Simulation summary

amorphous In-Ga mixed oxide with a molar In-to-Ga ratio of 1:1, Ga atom (bonded to 4 O; to 5 O without the defect; 2.22 Å from the defect) at an O vacancy (charge 0; the missing O was bonded to 1 In and 2 Ga; nearest metals Ga at 1.4 Å, In at 1.9 Å, Ga at 2.2 Å, In at 3.6 Å and Ga at 3.7 Å); r2SCAN (remark: such values missed their lab check; a learned potential made the glass); ⁷¹Ga quadrupole coupling constant (C_Q) -10.0 MHz; asymmetry parameter of the nuclear quadrupole interaction 0.38
clean Si(001)-2×1, band of the bend of SiH bonded to three Si (2 modes per cell) at the reacting site after the step Si2H6(g) → Si2H5* + H* (at neighbouring atoms of two dimers in one row (bare Si and bare Ge)), 2.4 nm² cell; PBEsol (remark: not checked against measurements; the product may have lower forms); surface-normal component of the infrared intensity per cell 0.1 km/mol
unsupported ultrathin film of alpha-phase Ga2O3 (corundum, R-3c) consisting of 10 cation layers parallel to (10-10), 3 adsorbed HF per face per 67 Å² surface unit cell, indices based on a 5.0 × 5.0 × 13.4 Å unit cell; LDA on r²SCAN+rVV10 geometries (remark: not checked against measurements; sensitive to the arrangement of H); size of the vacuum-level shift from one face to the other 0.00 eV
amorphous multicomponent oxide with In, Ga and Zn cations in a mole ratio of 1:4:1, O atom (bonded to 1 In and 3 Ga; 3.50 Å from the defect) at interstitial H (charge -1; as a hydroxyl; nearest metals Ga at 2.5 Å, Ga at 2.5 Å, Ga at 2.7 Å, Ga at 2.9 Å and Zn at 2.9 Å); LAK on r²SCAN geometries (remark: such values missed their lab check; a learned potential made the glass; metals trap two of the electrons, and in HSE06 such forms are almost never as stable as charge +1; includes a lasting rearrangement of the glass); C_Q(¹⁷O) 3.48 MHz
m-hafnium oxide, Nb replacing Hf complexed with Sr replacing Hf, charge 0, spin 1/2, about C1 symmetry, nucleus: Hf with 7 O at 2.03 to 2.22 Å, 3.08 Å from the atom with the most spin; PBEsol on HSE06 geometries (remark: this charge is never the stable one); integrated spin magnetization in the atom's Voronoi volume -0.003 electrons
Al(CH3)ClI + HI → AlClI2 + CH4 (gas-phase protonolysis); r²SCAN-D4//ωB97X-D3(BJ) (remark: the same calculation in ωB97M-V missed its lab check on activation energies); ΔH‡(298 K) relative to separated reactants on the singlet surface 3.0 kJ mol⁻¹
m-zirconia, Si replacing Zr complexed with Ti replacing Zr, charge -1, spin 1/2, about C1 symmetry, nucleus: Zr with 7 O at 2.07 to 2.25 Å, 3.37 Å from the atom with the most spin; HSE06 (remark: hardly checked against measurements for such a metal; the isotropic part is numerically unsure by about 3 MHz; the isotropic part lacks core polarization); a_iso(⁹¹Zr) -3.36 MHz
amorphous Ga-Zn mixed oxide with a molar Ga-to-Zn ratio of 1:2, Zn atom (with a share of the trapped electrons; neighbours O at 1.94, 2.11 and 2.26 Å; nearest metal Zn at 2.37 Å; 3.62 Å from the defect) at interstitial H (charge -1; as a hydroxyl; nearest metals Ga at 2.3 Å, Zn at 2.4 Å, Ga at 2.6 Å, Ga at 2.7 Å and Zn at 2.8 Å); LAK on r²SCAN geometries (remark: such values missed their lab check; a learned potential made the glass; it may ionize in a larger cell; metals trap two of the electrons, and in HSE06 such forms are almost never as stable as charge +1); ⁶⁷Zn NQCC (C_Q) -21.2 MHz; asymmetry parameter of the nuclear quadrupole interaction 0.66
gas-phase dissociative electron attachment e⁻ + Te(NEt2)(OH) → Te(OH)⁻ + NEt2; ωB97M-V//ωB97X-D3(BJ) (remark: not checked against measurements); thermodynamic threshold energy at 0 K 0.15 eV
reaction HCOOH* → COOH* + H* on Ru(0001) precovered with 1.3 COD per nm², 1.59 nm² cell, cod: 1,5-cyclooctadiene; r²SCAN+rVV10//rev-vdW-DF2 (remark: the same calculation in rev-vdW-DF2 missed its lab check on clean surfaces' barriers; the clean surface's cell may differ in width); change in apparent activation energy relative to the clean surface, both measured from the gas phase 0.18 eV
low-cristobalite SiO2(101) with surface fluorine at an areal density of 4.9 nm⁻², N atom (in C6H18N3Zr; bonded to 2 C and Zr; one of 2 alike) of reacted Zr(NMe2)4 (split into C6H18FN3Zr (with F from the slab, on O and Si) and C2H6N (on Si)), surface coverage 0.61 nm⁻²; r²SCAN ΔSCF on r²SCAN+rVV10 geometries (remark: its lab check passed, but had no case like this; other products may be lower); BE(N 1s) relative to E_vac of the surface prior to adsorption (single-line experimental calibration) 404.14 eV
interstitial O in amorphous Ga-Zn oxide (Ga:Zn = 2:1), at a site where it rests at charge 0 as a peroxide ion, with O bonded to Ga at 1.96 Å, Zn at 2.02 Å, and O bonded to Zn at 1.98 Å, Ga at 1.98 Å; HSE06 (relaxed in HSE06) (remark: a learned potential made the glass; not checked against measurements, and a related check on crystals missed; one site in one model; includes a lasting rearrangement of the glass); U_eff -0.84 eV
rutile tin dioxide (P4_2/mnm), Ta replacing Sn complexed with Zn replacing Sn, charge +1, spin 1, about C1 symmetry, nucleus: Sn with 6 O at 2.03 to 2.07 Å, 4.7 Å from the atom with the most spin; r²SCAN on HSE06 geometries (remark: the isotropic part lacks core polarization); isotropic ¹¹⁹Sn hyperfine coupling constant A_iso 22.3 MHz; anisotropic part (A∥ − a)/2 of the ¹¹⁹Sn hyperfine interaction 0.17 MHz
gaseous GeH2(OMe), name: dihydrido(methoxo)germanium; binary-encounter-Bethe (BEB) theory on G0W0 levels//ωB97X-D3(BJ) (remark: not checked against measurements); peak position of the electron-impact ionization cross section 71 eV
amorphous multicomponent oxide with In, Ga and Zn cations in a mole ratio of 2:3:1, Zn atom (bonded to 4 O; 3.74 Å from the defect) at interstitial H (charge +1; as a hydroxyl; nearest metals Ga at 2.6 Å, Ga at 2.6 Å, In at 2.7 Å, Zn at 2.8 Å and Ga at 2.8 Å); r2SCAN (remark: such values missed their lab check; a learned potential made the glass; includes a lasting rearrangement of the glass); ⁶⁷Zn NQCC (C_Q) 27.3 MHz; asymmetry parameter of the nuclear quadrupole interaction 0.85
titanium disilicide (TiSi2) (Fddd), I_{i} diffusion, resting state: I_Si + kicked-out Si; RPBE on rescaled r²SCAN geometries (remark: not checked against measurements; the small cell strains the interstitial, raising its energy; the small cell strains the saddle, raising its energy; one hop wasn't confirmed by a DFT saddle, so a barrier may be higher); migration barrier for 3D diffusion without ZPE correction 2.92 eV; migration energy E_m for three-dimensional diffusion including r2SCAN ZPE 2.91 eV